First-principles data

Compound, Space group, Functional, Theoretical minimum vertical band gap [eV]
K2CdSnBr6, "R3, rhombohedral", PBEsol+D3(BJ), 2.163